First-principles data

[r²SCAN] triclinic Cu₂Au₃Sn in P1: E_form = 0.0 eV atom⁻¹
[r²SCAN+SOC] rhombohedral Ba₂CaAu in R3m (remark: doubtful: it includes the strain energy of another functional's geometry): E_form = -0.4 eV atom⁻¹
[rev-vdW-DF2] monoclinic NbWMoSe₆ in Cm (remark: doubtful: it includes the strain energy of another functional's geometry): E_form = -0.7 eV atom⁻¹
[r²SCAN+D3(BJ)] rhombohedral Hf₂ZrNbN₄ in R-3m: E_form = -1.8 eV atom⁻¹
[rVV10] monoclinic In₄Se₃S in P2/m, two-dimensional crystal, 1L: E_form = -0.4 eV atom⁻¹
[PET-MAD-S 1.6 (machine-learned potential)] triclinic ZnCd₄SeS₄ in P1: E_form = -0.8 eV atom⁻¹
[r²SCAN] orthorhombic OsSi₂ (osmium disilicide) in Cmce: E_form = -0.5 eV atom⁻¹; vs observed: formation enthalpy = -114.7 kJ/mol
[SevenNet-0 (machine-learned potential)] hexagonal Sc₃O in P6₃22: E_form = -1.5 eV atom⁻¹